We ran transition-state theory on r²SCAN+rVV10 on the reaction HfCp(NMe2)3 → Hf(C5H5)(NMe2)2* + NMe2* (HfCp(NMe2)3 = (cyclopentadienyl)tris(dimethylamido)hafnium) at a full inhibitor layer of isopropanol (bound by iPrOH → C3H7O* + ½ H2; 4.0 per nm²), less one molecule per cell, on clean W(110) surface (1.48 nm² cell, gas at 10 Pa) (remark: not checked against measurements; an unconfirmed saddle; the inhibitors move aside, over an unknown barrier; with estimated vibrations) and found that its log10 of the prefactor of the reaction from the adsorbed state in s⁻¹ (250 °C) is 8.2 and its log10 of the rate constant of the reaction from the adsorbed state in s⁻¹ (250 °C) is -15.2.
When the reaction HfCp(NMe2)3 → Hf(C5H5)(NMe2)2* + NMe2* (opening one of the surface's Si-N bonds; HfCp(NMe2)3 = (cyclopentadienyl)tris(dimethylamido)hafnium) on amorphous Si3N4 functionalized with fluorine at 4.3 atoms/nm² and NH at 4.3 groups/nm² (1.16 nm² cell, gas at 10 Pa) is calculated with transition-state theory on r²SCAN+rVV10 (remark: this method missed its lab check on sticking probabilities; a higher saddle may lie on the way; crowded by its periodic images; its edge-sharing tetrahedra may be unusually reactive; one patch of a glass that a learned potential made; the adsorbed molecule has a nearly broken bond; the saddle covers only part of the step; the slab has a lower form; with estimated vibrations), the log10 of the prefactor of the reaction from the adsorbed state in s⁻¹ (250 °C) is 12.5 and the log10 of the rate constant of the reaction from the adsorbed state in s⁻¹ (250 °C) is 9.3.
When the reaction Si-H* + AsH3 → Si-AsH2* + H2 on H-covered Si0.5Ge0.5(100)-(2×1) in which both atoms of every dimer carry one H each (1.22 nm² cell, gas at 10 Pa) is calculated with transition-state theory on r²SCAN+rVV10 (remark: this method missed its lab check on sticking probabilities; one random arrangement of the alloy; with estimated vibrations), the log10 of the prefactor of the reaction from the adsorbed state in s⁻¹ (250 °C) is 11.9 and the log10 of the rate constant of the reaction from the adsorbed state in s⁻¹ (250 °C) is -6.9.
When the reaction SiMe2(nBu)(NMe2) → SiMe2(nBu)* + NMe2* (SiMe2(nBu)(NMe2) = butyl(dimethylamino)dimethylsilane) on amorphous Al2O3 with 7.2 OH per nm² (2.22 nm² cell, gas at 10 Pa) is calculated with transition-state theory on r²SCAN+rVV10 (remark: this method missed its lab check on sticking probabilities; one patch of a glass that a learned potential made; the slab has a lower form; with estimated vibrations), the log10 of the prefactor of the reaction from the adsorbed state in s⁻¹ (250 °C) is 12.2 and the log10 of the rate constant of the reaction from the adsorbed state in s⁻¹ (250 °C) is -2.9.
We ran transition-state theory on r²SCAN+rVV10 on the reaction O-H* + Hf(MeCp)2Me(OMe) → O-Hf(MeCp)2Me* + MeOH (Hf(MeCp)2Me(OMe) = methoxo(methyl)bis(methylcyclopentadienyl)hafnium) at a full inhibitor layer of trimethoxy(propyl)silane (bound by Si(nPr)(OMe)3 + H* → SiC5H13O2* + CH4O; 2.8 per nm²) on amorphous SiO2 with 4.1 OH per nm² (1.45 nm² cell, gas at 10 Pa) (remark: not checked against measurements; from a constrained structure, not a true saddle; one patch of a glass that a learned potential made; the slab has a lower form; with estimated vibrations) and found that its log10 of the prefactor of the reaction from the adsorbed state in s⁻¹ (250 °C) is 10.1 and its log10 of the rate constant of the reaction from the adsorbed state in s⁻¹ (250 °C) is -30.0.
When the reaction C7H5O* + H2O → benzaldehyde + OH* at a full inhibitor layer of benzaldehyde (bound by benzaldehyde → C7H5O* + ½ H2; 2.5 per nm²) on clean Ru(0001) surface (1.57 nm² cell, gas at 10 Pa) is calculated with transition-state theory on r²SCAN+rVV10 (remark: this method missed its lab check on layers' densities and losses; includes a rearrangement of the surface; with estimated vibrations), the log10 of the prefactor of the reaction from the adsorbed state in s⁻¹ (250 °C) is 13.3 and the log10 of the rate constant of the reaction from the adsorbed state in s⁻¹ (250 °C) is 1.9.
When the reaction BuSH → C4H9S* + H* (by C-H scission; BuSH = butanethiol) on bare C54-TiSi2(001) (1.57 nm² cell, gas at 10 Pa) is calculated with transition-state theory on r²SCAN+rVV10 (remark: this method missed its lab check on sticking probabilities; other bonds change too; the slab has a lower form; with estimated vibrations), the log10 of the prefactor of the reaction from the adsorbed state in s⁻¹ (250 °C) is 12.9 and the log10 of the rate constant of the reaction from the adsorbed state in s⁻¹ (250 °C) is 3.8.
When the reaction MoO2(acac)2 → MoO2(acac)2* (between the inhibitors; MoO2(acac)2 = bis(acetylacetonato)dioxomolybdenum) at a full inhibitor layer of bis(dimethylamino)dimethylsilane (bound by SiMe2(NMe2)2 → SiC6H17N2* + ½ H2; 2.0 per nm²) on clean Mo(110) surface (1.54 nm² cell, gas at 10 Pa) is calculated with transition-state theory on r²SCAN+rVV10 (remark: not checked against measurements; from a constrained structure, not a true saddle; the adsorbed precursor is ionized, so this holds only at about one per cell; the inhibitors move aside, over an unknown barrier; the top may be a constrained point on the way into the layer; with estimated vibrations), the log10 of the prefactor of the reaction from the adsorbed state in s⁻¹ (250 °C) is 12.1 and the log10 of the rate constant of the reaction from the adsorbed state in s⁻¹ (250 °C) is 0.8.
We ran transition-state theory on r²SCAN+rVV10 on the reaction O-H* + Hf(NMe2)4 → O-Hf(NMe2)3* + HNMe2 (Hf(NMe2)4 = tetrakis(dimethylamido)hafnium) at a full inhibitor layer of aniline (bound by aniline + OH* → C6H6N* + H2O; 4.2 per nm²) on amorphous HfO2 with 6.7 OH/nm² (1.19 nm² cell, gas at 10 Pa) (remark: not checked against measurements; a surface atom is drawn up, over an unknown barrier; an unconfirmed saddle; one patch of a glass that a learned potential made; with estimated vibrations) and found that its log10 of the prefactor of the reaction from the adsorbed state in s⁻¹ (250 °C) is 9.9 and its log10 of the rate constant of the reaction from the adsorbed state in s⁻¹ (250 °C) is -13.0.
We ran transition-state theory on r²SCAN+rVV10 on the reaction [C4H9S]* + Ru(chd)(CO)3 → [C4H9S]Ru(chd)(CO)2* + CO (Ru(chd)(CO)3 = tricarbonyl(1,3-cyclohexadiene)ruthenium) at a full inhibitor layer of butanethiol (bound by BuSH → C4H9S* + ½ H2; 5.6 per nm²) on clean (100) surface of TiN (1.78 nm² cell, gas at 10 Pa) (remark: not checked against measurements; from a constrained structure, not a true saddle; its electronic state is in doubt; the reference layer relaxed to a lower form; with estimated vibrations) and found that its log10 of the prefactor of the reaction from the adsorbed state in s⁻¹ (250 °C) is 11.3 and its log10 of the rate constant of the reaction from the adsorbed state in s⁻¹ (250 °C) is -41.8.
We ran transition-state theory on r²SCAN+rVV10 on the reaction SiMe3(NMe2) → SiMe3* + NMe2* (opening one of the surface's Si-Si bonds; SiMe3(NMe2) = (dimethylamino)trimethylsilane) on H-terminated Si(100)-(2×1), one H per surface dimer atom (1.18 nm² cell, gas at 10 Pa) (remark: this method missed its lab check on sticking probabilities; with estimated vibrations) and found that its log10 of the prefactor of the reaction from the adsorbed state in s⁻¹ (250 °C) is 11.1 and its log10 of the rate constant of the reaction from the adsorbed state in s⁻¹ (250 °C) is -9.9.
We ran transition-state theory on r²SCAN+rVV10 on the reaction O-H* + Mo(cht)(CO)3 → O-Mo(CO)3(cht·H)* (Mo(cht)(CO)3 = tricarbonyl(cycloheptatriene)molybdenum) on native oxide of molybdenum, modeled as amorphous MoO3 with 4.1 OH per nm² (1.46 nm² cell, gas at 10 Pa) (remark: this method missed its lab check on sticking probabilities; an electron probably moves on adsorption; its electronic state is in doubt; one patch of a glass that a learned potential made; with estimated vibrations) and found that its log10 of the prefactor of the reaction from the adsorbed state in s⁻¹ (250 °C) is 12.0 and its log10 of the rate constant of the reaction from the adsorbed state in s⁻¹ (250 °C) is -7.7.
When the reaction [C6H5N]H* + CoCp2 → [C6H5N]Co(C5H5)* + CpH (CoCp2 = bis(cyclopentadienyl)cobalt) at a full inhibitor layer of aniline (bound by aniline → C6H6N* + ½ H2; 2.0 per nm²), less one molecule per cell, on clean Co(0001) surface (1.47 nm² cell, gas at 10 Pa) is calculated with transition-state theory on r²SCAN+rVV10 (remark: not checked against measurements; a structure isn't fully relaxed; from a constrained structure, not a true saddle; with estimated vibrations), the log10 of the prefactor of the reaction from the adsorbed state in s⁻¹ (250 °C) is 11.2 and the log10 of the rate constant of the reaction from the adsorbed state in s⁻¹ (250 °C) is -16.6.
When the reaction Ru(EtCp)2 → Ru(EtCp)* + EtCp* (Ru(EtCp)2 = bis(ethylcyclopentadienyl)ruthenium) at a full inhibitor layer of butylphosphonic acid (bound by BuPO3H2 → PC4H10O3* + ½ H2; 5.4 per nm²), less one molecule per cell, on clean Cu(111) surface (1.48 nm² cell, gas at 10 Pa) is calculated with transition-state theory on r²SCAN+rVV10 (remark: not checked against measurements; a surface atom is drawn up, over an unknown barrier; from a constrained structure, not a true saddle; the inhibitors move aside, over an unknown barrier; the reference layer relaxed to a lower form; with estimated vibrations), the log10 of the prefactor of the reaction from the adsorbed state in s⁻¹ (250 °C) is 13.9 and the log10 of the rate constant of the reaction from the adsorbed state in s⁻¹ (250 °C) is -25.9.
When the reaction [C4H9S]* + Ru(tmm)(CO)3 → [C4H9S]Ru(tmm)(CO)2* + CO (Ru(tmm)(CO)3 = tricarbonyl(trimethylenemethane)ruthenium) at a full inhibitor layer of butanethiol (bound by BuSH + OH* → C4H9S* + H2O; 5.6 per nm²), less one molecule per cell, on Cu2O(100) with 5.6 bridging OH per nm² (a model of copper's native oxide) (1.43 nm² cell, gas at 10 Pa) is calculated with transition-state theory on r²SCAN+rVV10 (remark: not checked against measurements; from a constrained structure, not a true saddle; with estimated vibrations), the log10 of the prefactor of the reaction from the adsorbed state in s⁻¹ (250 °C) is 12.4 and the log10 of the rate constant of the reaction from the adsorbed state in s⁻¹ (250 °C) is -26.2.
When the reaction O-H* + MoO2(acac)2 → O-MoO(OH)(acac)2* (MoO2(acac)2 = bis(acetylacetonato)dioxomolybdenum) on amorphous WO3 surface bearing 4.1 OH groups per square nanometer, a model of the native oxide on W metal (1.46 nm² cell, gas at 10 Pa) is calculated with transition-state theory on r²SCAN+rVV10 (remark: this method missed its lab check on sticking probabilities; a lower path may exist; one patch of a glass that a learned potential made; with estimated vibrations), the log10 of the prefactor of the reaction from the adsorbed state in s⁻¹ (250 °C) is 11.1 and the log10 of the rate constant of the reaction from the adsorbed state in s⁻¹ (250 °C) is 3.4.
When the reaction [C4H10O3P]H* + MoO2Cl2 → [C4H10O3P]MoOCl2(OH)* at a full inhibitor layer of butylphosphonic acid (bound by BuPO3H2 + OH* → PC4H10O3* + H2O; 4.5 per nm²), less one molecule per cell, on monoclinic ZrO2(-111), hydroxylated (4.5 bridging OH per nm²) (1.33 nm² cell, gas at 10 Pa) is calculated with transition-state theory on r²SCAN+rVV10 (remark: not checked against measurements; an unconfirmed saddle; the reference layer relaxed to a lower form; with estimated vibrations), the log10 of the prefactor of the reaction from the adsorbed state in s⁻¹ (400 °C) is 13.2 and the log10 of the rate constant of the reaction from the adsorbed state in s⁻¹ (400 °C) is 0.4.
We ran transition-state theory on r²SCAN+rVV10 on the reaction O-[C5H13O2Si]* + Hf(NMe2)4 → O-Hf(NMe2)3* + [C5H13O2Si]NMe2 (Hf(NMe2)4 = tetrakis(dimethylamido)hafnium) at a full inhibitor layer of trimethoxy(propyl)silane (bound by Si(nPr)(OMe)3 + H* → SiC5H13O2* + CH4O; 1.6 per nm²) on amorphous Ta2O5 with 4.7 OH per nm² (1.27 nm² cell, gas at 10 Pa) (remark: not checked against measurements; an unconfirmed saddle; one patch of a glass that a learned potential made; the slab has a lower form; with estimated vibrations) and found that its log10 of the prefactor of the reaction from the adsorbed state in s⁻¹ (250 °C) is 8.5 and its log10 of the rate constant of the reaction from the adsorbed state in s⁻¹ (250 °C) is -9.6.